## gaseous GaCl2(NHMe)
PBE0-D3(BJ) results
dipole moment: 2.74 D
HOMO energy: -7.39 eV
calculated HOMO-LUMO gap: 6.17 eV
zero-point energy: 149.3 kJ/mol
standard entropy at 298 K: 374 J/(mol K)
harmonic wavenumber of the strongest infrared band: 1149 cm-1

## aqueous conversion of [TaF(OH)5]⁻ (octahedral, singlet) to [TaOF(OH)3(H2O)]⁻ (octahedral, singlet), balanced with H2O(l)
ωB97M-V/SMD//B3LYP-D4 with no outer waters results
remark: not checked against measurements
standard Gibbs energy change at 25 °C: 2.7 kJ/mol

## a free-standing (11-20) film of 4 cation layers cut from α (corundum, R-3c) Al2O3, indexed on a 4.8 × 4.8 × 13.0 Å cell, bare
r²SCAN+rVV10 results
remark: not checked against measurements
effective coordination number in cation layer 1 (counted from the surface, mean of both faces): 4.5
effective coordination number in cation layer 2 (counted from the surface, mean of both faces): 5.7

## ruthenium aluminide(210) surface in Pm-3m, Al atom 1.23 Å below the top atom on the Al termination, 16.0 Å thick (1×1) slab with opposite Ru and Al terminations, cut between layers 0.67 Å apart and relaxed
r2SCAN meta-GGA results
remark: r2SCAN probably overstates the clean faces' magnetism
outward displacement from the bulk site: -0.07 Å
lateral displacement from the bulk site: 0.02 Å
Bader charge: 1.81 e
shortest Al-Ru distance: 2.533 Å
atomic magnetic moment: 0.00 μB

## gas-phase reaction AlH2(SiMe3) → AlH + SiHMe3
r²SCAN-D4//PBE0-D3(BJ) results
remark: not checked against measurements
activation enthalpy at 298 K (one step): 147.3 kJ/mol

## hydrogenated amorphous silicon carbonitride (SiCN:H) with 39% H (modelled as Si36N22C28H54), reaction Si-N + HBr → Si-Br + H-N of one molecule with one Si-N bond, at one 1.77 Å bond picked as typical, with the attacked Si bonded to 1 N and 3 C, and the leaving N to 3 Si at angles of 113° and 119° to the bond, at the transition state
r²SCAN+rVV10 results
remark: the glass is a bond-switching model; the highest of 2 saddles
distance from the attacked Si to the leaving N: 2.59 Å
distance from the attacked Si to the molecule's Br: 2.74 Å
distance from the molecule's Br to the transferred H: 2.09 Å
distance from the leaving N to the transferred H: 1.04 Å

## gas-phase I⁺ formation via e⁻ + PI → P + I⁺ + 2e⁻
B2GP-PLYP-D3(BJ)//ωB97X-D3(BJ) results
remark: not checked against measurements
thermochemical threshold energy at 0 K: 12.39 eV

## In-Ga-Zn oxide (amorphous, 2:1:2 metal atomic ratio), O atom (neighbours Ga at 1.97 Å (which has 3 O), Zn at 2.01 Å (4 O), In at 2.15 Å (4 O), In at 2.32 Å (6 O); 2.5 Å from the defect) at an O vacancy (charge 0; the missing O was bonded to 1 In, 1 Ga and 1 Zn; nearest metals Ga at 1.5 Å, Zn at 1.6 Å, In at 2.2 Å, Zn at 3.3 Å and Zn at 3.4 Å)
r²SCAN with a full core hole results
remark: such values missed their lab check; a learned potential made the glass
shift of the onset of the O K-edge absorption (relative to the same atom without the defect): -1.26 eV
shift of the centroid of the O K-edge absorption (relative to the same atom without the defect): -0.10 eV